DFT results

DFT (PBEsol) run on triclinic Sr3PtSn3 (P-1), neutral missing Sr atom (VSr) (15-fold site), pure-element reservoirs, 28-atom supercell finished: formation energy = 2.9 eV
r²SCAN+D4 run on Na2MgAlF7 weberite, neutral missing Na atom (VNa) (4-fold site), pure-element reservoirs, 44-atom supercell finished: formation energy = 7.2 eV
r²SCAN+D3(BJ)-ATM run on tetragonal MgPd4In3 (I4/mmm), neutral Pd-on-In antisite defect (PdIn) (8-fold site), pure-element reservoirs, 32-atom supercell finished: formation energy = 0.8 eV
DFT (PBEsol) run on trigonal Ti6GaSn2 (P31m), neutral missing Sn atom (VSn), pure-element reservoirs, 27-atom supercell finished: formation energy = 3.8 eV
MACE-MPA-0 (machine-learned potential) run on Mn7InN2 (P4/mmm), neutral N vacancy, 40-atom cell, from the pure elements finished: formation energy = 1.6 eV
r²SCAN+D3(BJ)+SOC run on rhombohedral Sc8As3Te3Se (R-3m), neutral Se-on-As antisite defect (SeAs), pure-element reservoirs, 30-atom supercell (remark: doubtful: it includes the strain energy of another functional's geometry) finished: formation energy = -0.3 eV
hybrid DFT (HSE06) run on hexagonal YRh2Zn3 (P6/mmm), neutral missing Y atom (VY), pure-element reservoirs, 36-atom supercell (remark: doubtful: it includes the strain energy of another functional's geometry) finished: formation energy = 4.2 eV
DFT (PBEsol) run on Li2SrAsH (Cmcm), neutral Sr vacancy, 40-atom cell, from the pure elements finished: formation energy = 3.5 eV